DFT results

Fr2H2Po (space group No. 15) | r²SCAN shifted to the HSE06 gap + SOC | refractive index at 589 nm (at 29° from c): 2.38 | refractive index at 589 nm (along b): 2.42 | refractive index at 589 nm (at 50° from a): 2.42